Computed values

compound, space group, functional, incompressibility [GPa], experimental value
GeLi3Pt4, "Im-3m, #229", DFT (r2SCAN), 154, -
KBa2V4Si2N11, P4bm, DFT (r2SCAN), 106, -
Zn2InOF5, P21, r2SCAN+rVV10, 86, -
zinc-blende AlP, F-43m, DFT (r2SCAN), 90, bulk modulus = 95 GPa
O12Ti3W2, "Pbcn, #60", DFT (r2SCAN), 62, -
Hf2MgN3, "Pnma, #62", DFT (r2SCAN), 243, -
O6PbSi2, "P4_2/mnm, #136", r2SCAN+rVV10, 248, -
GeHgRb2Te6Zn2, "C2/c, #15", r2SCAN+rVV10, 24, -